Calculated properties

According to HSE06 on r2SCAN geometries, an O atom (bonded to 2 Ga and 1 Zn; 2.72 Å from the defect) at interstitial H (charge -1; as H on metal; nearest metals Ga at 1.6 Å, Ga at 3.3 Å, Zn at 3.5 Å, Zn at 3.5 Å and Ga at 3.6 Å) in InGaZnO<sub>4</sub> in a low-density amorphous state at 4.75 g/cm³ (remark: such values missed their lab check; a learned potential made the glass; usually not the lowest form at this charge; includes a lasting rearrangement of the glass) has a quadrupole coupling C_Q of ¹⁷O of 5.77 MHz.